{"compound": "tetragonal LaEuIr2B2N2", "space_group": "P4mm", "method": "DFT (r2SCAN)", "states at Fermi level with spin-orbit coupling [per eV per atom]": 0.65}
{"compound": "Li3Zn2Sn4", "space_group": "P63/mmc", "method": "DFT (r2SCAN)", "states at Fermi level with spin-orbit coupling [per eV per atom]": 0.20}
{"compound": "cubic Cu5Sn", "space_group": "F-43m", "method": "DFT (r2SCAN)", "states at Fermi level with spin-orbit coupling [per eV per atom]": 0.40}
{"compound": "hexagonal Cu2ZrSn", "space_group": "P63/mmc", "method": "DFT (r2SCAN)", "states at Fermi level with spin-orbit coupling [per eV per atom]": 0.17}
{"compound": "monoclinic La4SnBiTe2", "space_group": "P2/m", "method": "r2SCAN+rVV10", "states at Fermi level with spin-orbit coupling [per eV per atom]": 0.31}
{"compound": "tetragonal Y2ScIr4Ga3", "space_group": "P-4m2", "method": "DFT (r2SCAN)", "states at Fermi level with spin-orbit coupling [per eV per atom]": 0.52}
{"compound": "cubic YPd2Bi", "space_group": "Fm-3m", "method": "DFT (r2SCAN)", "states at Fermi level with spin-orbit coupling [per eV per atom]": 0.25}
{"compound": "monoclinic Hf2Mn2Si2C", "space_group": "C2/m", "method": "DFT (r2SCAN)", "states at Fermi level with spin-orbit coupling [per eV per atom]": 0.41, "cohesive energy with spin-orbit coupling [eV/atom]": 5.66}